When MnCo3Ga4 (P4/mmm) is calculated with HSE06, the computed E_gap is 0.0 eV. We ran HSE06 on the (11-20) surface plane of MgBeZnTe3 (P3m1) (8.5 Å film) and found that its computed E_gap is 3.0 eV. We ran r2SCAN on the (100) surface of CaAlSiN3 (P21) (14.7 Å film) and found that its computed E_gap is 2.8 eV. As measured, bulk CaAlSiN3 (Cmc21) has an optical gap of 5.3 eV (powder, absorption edge, approximate, diffuse reflection). We ran optB88-vdW on Ca4SO3Cl4 (C2) and found that its computed E_gap is 2.2 eV.